At the DD-RSH-CAM level, magnesium replacing germanium in triclinic Ge4Se3S [P-1] (ordered alloy, host site 2i (neighbors: 1 × S, 2 × Se, ⟨d⟩ = 2.53 Å)) shows a nearest-neighbor Mg-S distance (charge state 0) of 2.46 angstrom and an off-centre displacement of the Mg atom at charge 0 of 0.16 angstrom.